Calculated properties

1. willemite-II Si3N4, -2% biaxial strain in the (001) plane: GFN1-xTB (tight binding) strain energy E_s 7.839 meV atom⁻¹, average in-plane stress (σ_xx + σ_yy)/2 (tensile > 0) -6.029 GPa
2. Sc2Zn2CP2 in P-6m2, -3.6% biaxial strain in the (0001) plane: PET-MAD-S 1.6 (machine-learned potential) strain energy E_s 33.01 meV atom⁻¹, average in-plane stress (σ_xx + σ_yy)/2 (tensile > 0) -9.300 GPa
3. Pb2SSe in No. 129, +0.75% shear strain between [100] and [001]: rVV10 strain energy E_s 0.090 meV atom⁻¹, shear stress τ 0.133 GPa
4. Cd6S3Se2Te in Cm, +1.6% uniaxial strain along [010], other dimensions held: Stillinger-Weber (force field) strain energy E_s 2.037 meV atom⁻¹, uniaxial tensile stress (negative in compression) 1.481 GPa
5. Ti3WSi4 in No. 6, +1% uniaxial strain along [100]: PET-OMat-S (machine-learned potential) strain energy E_s 1.344 meV atom⁻¹, uniaxial tensile stress (negative in compression) 2.868 GPa
6. α-GeTe in R3m, +1.5% uniaxial strain along [11-20], other dimensions held: PET-MAD-S 1.6 (machine-learned potential) strain energy E_s 1.671 meV atom⁻¹, uniaxial tensile stress (negative in compression) 1.217 GPa
7. monoclinic YLiO2, -3.6% uniaxial strain along [010], other dimensions held: DFT-PBEsol strain energy E_s 10.98 meV atom⁻¹, uniaxial tensile stress (negative in compression) -7.541 GPa
8. VTiP2 in No. 44, +1.6% biaxial strain in the (010) plane: DFT (LDA) strain energy E_s 4.980 meV atom⁻¹, average in-plane stress (σ_xx + σ_yy)/2 (tensile > 0) 3.598 GPa